{"formula": "SrAu₂Ge₂", "sg": "P4/nmm, tetragonal", "xc": "PET-OMat-S (machine-learned potential)", "lowest optical phonon at the zone centre (negative if imaginary) [cm⁻¹]": 22.21}
{"formula": "SbSeCl", "sg": "R-3m", "xc": "DFT-LDA", "calculated band gap [eV]": 0.70}
{"formula": "SrRh₂Ga₂", "sg": "I4/mmm, tetragonal", "xc": "PET-OMat-S (machine-learned potential)", "remark": "without LO-TO splitting", "highest zone-center phonon frequency [cm-1]": 244}
{"formula": "Sr6PdNi", "sg": "P-31c", "case": "Ag substituting for Pd, 1 in 4", "xc": "r2SCAN+rVV10", "substitution energy [eV]": 0.98}